Computed values

crystal	symmetry	case	theory	E$_{sol}$(As_C) [eV]	solution energy of As on the C site at saturation [eV]	relaxation volume of As on the C site [Å3]
C$_8$TaTi$_7$	Fm-3m	dilute limit of As doping	r²SCAN	1.28	2.44	12.5
TiVC2	R-3m	dilute As solute	r²SCAN	2.82	3.01	13.5